DFT results

| Formula | Symmetry | Case | Method | Remark | Result |
|---|---|---|---|---|---|
| C | Fd-3m | Al on C's site next to B on C's site, charge +1, nearly C3v symmetry, local vibrational mode: the 2nd highest of 2 | r2SCAN meta-GGA | - | ¹¹B→¹⁰B isotope shift of the harmonic frequency for the defect's B atom 20.9 cm⁻¹ |
| PbZrO3 | Pbam | Fe on Zr's site, with the pure elements as reservoirs | r²SCAN with HSE06 band edges | not checked against measurements | formation energy with the Fermi level at midgap 6.49 eV; most stable charge state with the Fermi level at midgap -1 e |
| pristine Ge(100) in the p(2×2) asymmetric-dimer structure | - | gain peak (mostly the rock of CH3 bonded to C) in the infrared difference spectrum (after less before, reacting groups only, field normal to the surface, 20 cm-1 line width) of the step Hf(NEtMe)4 → Hf(NEtMe)3* + NEtMe*, 1.3 nm² cell | r²SCAN+rVV10 | not checked against measurements; the product may have lower forms | IR intensity gained per cell (single-line equivalent at equal height) 6.3 km/mol |
| a-In–Ga–Zn–O with cation ratio In:Ga:Zn = 3:1:1 | - | In atom (bonded to 5 O; to 6 O without the defect; 2.46 Å from the defect) at an O vacancy holding one H (charge +1; as H on metal; the missing O was bonded to 2 In and 2 Zn; nearest metals Zn at 1.7 Å, Zn at 1.8 Å, In at 2.5 Å, In at 2.7 Å and Zn at 3.6 Å) | HSE06 on r²SCAN geometries | such values missed their lab check, which had only other elements; a learned potential made the glass | indium-115 quadrupolar coupling C_Q -275 MHz |
| 4H-silicon carbide | - | Gd at the C position, 4H polytype, quasi-cubic (k) C site, charge +2, 1 unpaired electron, Gd relaxed off the site, no free-carrier scattering, 1e20 defects/cm³, averaged over directions | PBEsol (partly with r²SCAN force constants) + T-matrix and Boltzmann transport | the same calculation in r2SCAN missed its lab check on dopants that give free carriers; the defect's scattering is probably a little low; leaves out scattering by the defect's spin or reorientation; may not be converged in the phonon mesh; from a small supercell, whose images affect the defect strongly; rough, as its distortion may be an artifact of one k-point | κL (300 K, defect IFC perturbation only) 131 W/mK |
| amorphous In-Zn oxide (In:Zn = 1:2) | - | O atom (bonded to 1 In and 2 Zn; to 2 In and 2 Zn without the defect; 3.38 Å from the defect) at interstitial H (charge -1; as a hydroxyl; nearest metals Zn at 2.3 Å, In at 2.4 Å, Zn at 2.5 Å, Zn at 2.6 Å and In at 3.1 Å) | LAK on r²SCAN geometries | such values missed their lab check; a learned potential made the glass; it may ionize in a larger cell; metals trap two of the electrons, and in HSE06 such forms are almost never as stable as charge +1; includes a lasting rearrangement of the glass | nuclear quadrupole coupling constant C_Q of ¹⁷O 4.73 MHz |
| Al2O3 on (001) silicon | - | Al atom (bonded to 4 O at 1.69 to 1.82 Å; 3.3 Å from the defect's centre; 2.7 Å into the amorphous Al2O3 from the interface) at a Si dangling bond (backed by two Si and one O) with P in place of the Si (charge 0; 0.5 Å into the Si from the interface) in a stack | HSE06 ΔSCF | atoms' shifts narrowly missed their lab check; one small model of the interface; the frozen core made Al's shifts 12% off in test molecules | Al 2p core-level shift with respect to the mean binding energy in the interior of a-Al2O3 without the defect -0.98 eV |
| an extra B atom in amorphous Ta4N5 | - | in one cell, at the highest saddle of the easiest endless path, with nearby atoms N 1.44, N 1.46, Ta 2.36, Ta 2.39, Ta 2.41, Ta 2.62, Ta 2.77 Å away, without zero-point energy | PBEsol on rescaled r²SCAN geometries | not checked against measurements; the chain of hops may not join up in DFT; for H in metallic glasses such barriers are mostly above the measured ones; a learned potential made the glass | activation energy of permeation per atom, relative to α-rhombohedral B 2.29 eV |
| CH4 adsorbed on Al-terminated Al3Ta(110) precovered with 17.9 Ta per nm² | - | 1.4 nm² cell | RPBE//rev-vdW-DF2 | the same calculation in rev-vdW-DF2 missed its lab check on clean surfaces | ΔE_ads (negative for stable adsorption) 0.03 eV |
| amorphous In-Zn-O with In:Zn = 5:1 | - | O atom (bonded to 4 In and 1 Zn; 3.47 Å from the defect) at an O vacancy with one H 3.7 Å away (charge -1; as H on metal; the missing O was bonded to 3 In; the metals nearest to the vacant site are In at 1.9 Å, In at 2.0 Å, In at 2.4 Å, In at 2.7 Å and Zn at 4.0 Å) | r2SCAN meta-GGA | not checked against measurements; a learned potential made the glass; the structure isn't a minimum in HSE06; it may ionize in a larger cell; metals trap two of the electrons, and in HSE06 such forms are almost never as stable as charge +1; without the cell's charged background, about 0.2 eV higher per unit of positive charge; with the core hole its sign may differ | O 1s binding energy shift in the initial-state approximation, relative to the O mean in the pristine film -0.34 eV; initial-state ΔBE(O 1s) vs. the same atom without the defect 0.02 eV |
| dissociation of adsorbed SiH3Cl into adsorbed SiH2Cl and H on the I-covered, Si-terminated TaSi2(10-12) surface (6.5 I nm⁻²) | - | 1.53 nm² cell | harmonic transition-state theory on RPBE//rev-vdW-DF2 | the barrier may be far too high, as the path may not begin at the reactant's lowest pose; the surface itself rearranges; the layer rearranges into a higher form than its reference, and a lower one may exist; the search may have missed a lower arrangement of the layer; getting through the layer probably has a higher barrier | common logarithm of the reaction probability per surface collision from the gas phase at 300 °C, layer blocking not included -21.1 |
| bare (001) face of tetragonal W2N adopting the β-Mo2N structure | - | ordered monolayer of the phosphonic acid C4H11O3P (R-PO(OH)2 → RPO3H* + ½ H2, R = butyl), 3.64 molecules per nm², 2 per cell | rev-vdW-DF2 | this kind of calculation missed its lab check; such tilts were far too large | average tilt of the tails away from the perpendicular to the surface 42 ° |
| aqueous Sn-O scission with HCl as the etching species (Sn(OH)-OSnOH cluster for SnO) | - | 3 further explicit waters, etchant at 1 mol/L, its parts already together, a path on which the metal first binds the new group | LC-ωPBE-D3(BJ)/SMD//B3LYP-D4 | this method missed its lab check; rough, as its top isn't a saddle; the metal has fewer neighbors than in many solids, so may react far more easily than its film; the metal may hold too few waters; ωB97M-V's barriers on metals are below measured ones; forms with a further bridge, which can be much lower, were left out | free energy of activation ΔG_act (25 °C, max. rise from reactants or any prior minimum) 18.5 kJ mol⁻¹; log10 of the reaction rate per bond in 1/s from the Eyring equation at 25 °C with the preassociated etchant complex at 1 M 9.5 |
| Al(N(CH3)2)Cp adsorbed on Al-terminated D023-ZrAl3(110) | - | - | optB88-vdW//rev-vdW-DF2 | the same calculation in rev-vdW-DF2 missed its lab check | energy of formation from Al(s), CH4(g), NH3(g) and H2(g) 5.14 eV |
| polar orthorhombic hafnium dioxide | Pca21 | In at the Hf position, charge -2, spin 1/2, about C1 symmetry, nucleus: Hf with 7 O at 2.03 to 2.29 Å, 3.67 Å from the atom with the most spin | HSE06 hybrid DFT | this charge is never the stable one; the electron may be partly the host's own; the isotropic part lacks core polarization | Hf-177 isotropic HFCC 6.93 MHz; ¹⁷⁷Hf dipolar HFC A_dip (A∥ = A_iso + 2A_dip) -0.32 MHz |
| Aurivillius-phase SBT | Cmc21 | Cr interstitial | HSE06 hybrid DFT | a lower state may be missing; this method missed its lab check on levels | 0–0 transition energy for hole capture starting from charge state +3 1.88 eV; relaxation energy for hole capture in charge state +3 1.36 eV; average phonon energy for hole capture in charge state +3 60 meV; classical hole capture barrier from the configuration coordinate diagram (initial charge +3) 0.05 eV |
| silicon interfacial diffusion at the coincidence-lattice interface of Cu(111) against Si3N4(0001) in its β phase | - | matched at 9:1 surface cells, rotated by 0°, Si3N4 strained by -0.3% and -0.3% | DFT (PBEsol) | the same calculation in r2SCAN missed its lab check; an idealized interface | energy of substitutional Si relative to the lowest-energy Si configuration there 0.00 eV; relative energy of the substitutional Si–vacancy pair on Cu sites, referenced to the most stable Si state there 0.52 eV; energy of the Si interstitial/interstitialcy relative to the lowest-energy Si configuration there 0.47 eV |
| an O vacancy with added H near the interface of HfO2 on Si(001) | - | 1.1 Å into the amorphous HfO2 from interface 1, the upper (001) face of Si against HfO2 | HISS | one site in one model; includes a wider rearrangement of the stack; its depth differs with its charge; not checked against measurements | binding energy referenced to a single H atom in vacuum (n-type limit with EF at the Si CBM, positive for exothermic binding) 2.07 eV |
| atomic V on a single ZrS2 sheet (1T polytype, isolated adatom) | - | - | r²SCAN+rVV10 | this method missed its lab check on barriers; may depend on the cell and k-mesh | adatom migration barrier for hopping in the most favourable direction 0.838 eV |
| a 5-atom Mg cluster on Rh(111) | - | lowest flat-lying form | DFT (PBEsol) | - | smallest Mg-Mg separation within the cluster 3.05 Å; minimum distance to surface Rh atoms 2.49 Å; net Bader charge of the cluster 5.32 e; μ_spin(cluster), Hirshfeld 0.0 Bohr magnetons; adhesion energy of the cluster to the support, without cluster relaxation energy (positive = attractive) 11.79 eV |
| solid Ga(C9H15N2)2(Me) (C9H15N2 has SMILES CC(C)(C)NCc1ccc[n-]1) | - | molecular crystal, space group P21/c, 8 formula units per primitive cell, hypothetical packing copied from the Al analogue | r²SCAN+rVV10//rev-vdW-DF2 | the same calculation in rev-vdW-DF2 missed its lab check on differences between like compounds | vibrationless sublimation energy Δ_subE at 0 K 141.6 kJ mol⁻¹; subl. enthalpy (298 K, ΔE_static − 2RT approximation) 136.6 kJ mol⁻¹ |
| polar orthorhombic (Pca21) Hf0.75Zr0.25O2 with Ga on 12.5% of the cation sites and compensating vacancies on 3.12% of the O sites | - | stress-free, one quasi-random Hf21Zr7Ga4O62 cell | DFT-LDA | not checked against measurements | unit-cell edge length a 5.185 Å; b lattice parameter 4.968 Å; lattice constant c 5.005 Å |
| sublimation 1/2 Al2(NHtBu)2(NMe2)4(s) → AlC8H22N3(g) | - | molecular crystal, space group P21/c, 2 formula units per primitive cell | PBE0-D4//rev-vdW-DF2 | the same calculation in rev-vdW-DF2 missed its lab check on differences between like compounds | solid-to-gas enthalpy change at 298 K 177.7 kJ mol⁻¹ |
| a-In–Ga–Zn–O with cation ratio In:Ga:Zn = 1:1:4 | - | nearest metal to an H on metal at interstitial H (charge -1) | HSE06 ΔSCF on r²SCAN geometries | not checked against measurements; a learned potential made the glass; some sites include a lasting rearrangement of the glass; most sites probably have a lower form | site-to-site variation (1σ) in the Zn 2p core-level shift across the 17 sites where the atom in question is Zn 0.20 eV |